scalar-relativistic r2SCAN gives the isolated neutral C–Ga diatomic system (unrestricted formalism, lowest electronic state obtained) a N↑ − N↓ at 0.4 Å separation of 1, a N↑ − N↓ at 0.45 Å separation of 1, a N↑ − N↓ at 0.5 Å separation of 1, a N↑ − N↓ at 0.6 Å separation of 1, a N↑ − N↓ at 0.7 Å separation of 1 and a N↑ − N↓ at 0.8 Å separation of 1.

PBEsol + Boltzmann transport predicts that atomically smooth, adsorbate-free Si-terminated PdSi(001) with the MnP structure (terminated with the top layer 0.73 Å above the next ((Pd)) layer, (1×1) surface cell) (remark: the same calculation in r2SCAN missed its lab check on pure metals) has a 1 − p, with p the Fuchs specularity parameter (0 for specular reflection) of 0.226, a direction-averaged (ρ − ρ_bulk)·d per surface of a thick film of 4.58 μΩ cm nm, a (ρ − ρ_bulk)·d per surface of a thick film, current parallel to [010] of 7.94 μΩ cm nm, a (ρ − ρ_bulk)·d per surface of a thick film, current parallel to [100] of 1.21 μΩ cm nm, a degree of diffuse electron scattering 1 - p without relaxation (0 when purely specular) of 0.216 and a surface-scattering contribution to the resistivity–thickness product per surface, thick-film limit, for fully diffuse scattering (p = 0) of 20.26 μΩ cm nm.

r2SCAN meta-GGA gives a Li-for-W substitution (LiW) in tungsten disilicide (I4/mmm) (remark: not checked against measurements; may not be converged with the cell's size) an E_sol(Li), μ_Li = E_bulk(Li), μ_W = E_bulk(W) of 2.34 eV.

r2SCAN+SOC predicts that CaPt2Ge2 (P4/nmm) (r2SCAN structure) has a ⟨vF⟩ of 5.98 ×10⁵ m/s.

HISS predicts that F on C's site in 4H-SiC (P63mc) (on the hexagonal site of C, net spin 1 μB at charge 0 and 0 μB at charge -1, in a metastable form at charge 0) (remark: such values missed their lab check) has an E_abs for electron photoemission to the conduction band from q = -1 (vertical) of 0.95 eV and a vertical transition energy for radiative hole capture, initial charge state -1 of 2.74 eV.

HSE06 on r2SCAN geometries predicts that an O atom (bonded to 2 Ga and 1 Zn; 3.68 Å from the defect) at an O vacancy (charge 0; the missing O was bonded to 2 In, 1 Ga and 1 Zn; nearest metals In at 1.8 Å, Zn at 1.9 Å, Ga at 2.2 Å, In at 2.7 Å and Zn at 3.2 Å) in amorphous InGaZnO4 (remark: such values missed their lab check; a learned potential made the glass) has a C_Q(¹⁷O) of 5.63 MHz.

HSE06 on r2SCAN+rVV10 geometries predicts that polar orthorhombic (Pca21) Hf0.5Zr0.5O2 with La on 6.25% of the cation sites and compensating vacancies on 1.56% of the O sites ((001) film at -1% biaxial strain, one quasi-random Hf15Zr15La2O63 cell, uniform polarization reversal with the polar and spacer layers swapping roles) (remark: not checked against measurements) has a polarization reversal barrier of 53.2 meV per formula unit.

HSE06 on r2SCAN+rVV10 geometries gives P42/nmc tetragonal ZrO2, Y on 6.25% of cation sites, compensating O vacancies on 1.56% of O sites (epitaxially strained to the (111) plane of the polar phase at +2% biaxial strain, in its own lowest-energy orientation, single Zr30Y2O63 SQS) (remark: not checked against measurements; the tetragonal cell is distorted, and is tetragonal only on average) a HOMO energy relative to the polar Pca2_1 film, anion-aligned of -0.07 eV and an anion-aligned conduction band edge, with the polar Pca21 film's conduction band edge as zero of 0.63 eV.

r2SCAN meta-GGA predicts that Ru2Al3 (I4/mmm) (Os2Al3-type structure, in tension along [001], other stresses relaxed) has an ε_trans along [100] at ε_axial = +1% of -0.3 %, an ε_trans along [100] at ε_axial = +2.5% of -0.6 %, an ε_trans along [100] at ε_axial = +5% of -1.2 %, an ε_trans along [100] at ε_axial = +7.5% of -1.8 %, an ε_trans along [100] at ε_axial = +10% of -2.3 % and an ε_trans along [100] at ε_axial = +12.5% of -2.8 %.

ωB97X-D3(BJ) predicts that gaseous Te(CF3)2 (name: bis(trifluoromethyl)tellurium) has a zero-point energy of 0.765 eV.

optB88-vdW//rev-vdW-DF2 predicts that the surface reaction TiI* + H* → Ti* + HI* on the Al-terminated Al3Ti(110) surface (remark: this method puts whole depositions too far uphill) has an energy change of the surface reaction, each species adsorbed on its own of 2.21 eV.

ωB97X-D3(BJ) gives gaseous C2F3I⁻ (doublet, anion of: trifluoroiodoethylene) a zero-point energy of 0.458 eV, a minimum harmonic frequency ω_min of 37 cm⁻¹ and a highest vibrational frequency in the harmonic approximation of 1772 cm⁻¹.